DFT results

We ran DFT-r2SCAN on Ba4Zr2HfTiO12 (I4mm) and found that its electron effective mass is 0.72 mₑ.
When AlGa2PAs2 (P3m1, trigonal) is calculated with DFT-r2SCAN, the electron effective mass is 0.10 mₑ.
When a sheet of Bi2Te2S (R-3m) (1 layer) is calculated with PBEsol+D3(BJ), the electron effective mass is 0.09 mₑ.
We ran DFT-PBEsol on Al3YP3N (Cm, monoclinic) and found that its electron effective mass is 0.47 mₑ.
We ran DFT-PBEsol on ordered Mg0.25Zn0.75S0.25Se0.25Te0.5 (Pm, monoclinic) and found that its electron effective mass is 0.13 mₑ.
We ran r²SCAN+rVV10 on Mn2Nb2O7 (C2/m) (remark: not the ground state) and found that its electron effective mass is 1.60 mₑ.
When YScAl4N6 (Cm) is calculated with DFT (LDA), the electron effective mass is 0.40 mₑ.
When a sheet of GaIn5Te6 is calculated with DFT-r2SCAN, the electron effective mass is 0.18 mₑ.